Computed values

According to AFQMC on cohesion (with the RPA's size correction), orthorhombic lithium beryllium silicate (No. 20) has a cohesive energy by AFQMC of 5.70 eV per atom and a share of the cohesive energy that comes from correlation of 28 %.